[DFT (r2SCAN)] MgCdPd4Ga2 (space group P4/mmm): crystallographic density Dx = 9.514 g/cm^3, average nearest-neighbor distance = 2.696 Å, length of lattice vector a = 4.370 Å, cell length c = 6.416 Å, avg. NN distance at the Pd site (12 neighbors) = 2.837 Å
[AM05] AlCuSe3Zn (space group Cm): volume per atom = 22 Å^3/atom
[PET-OMat-S (machine-learned potential)] Ba2CaSrTe4 (space group P2/m) (remark: without LO-TO splitting): ω_max(Γ) = 158 cm^-1
[rVV10] ordered Mg0.5Zn0.5Pt3 (space group Fm-3m), (111)-plane biaxial strain: -1.6%: volume per atom = 15 Å^3/atom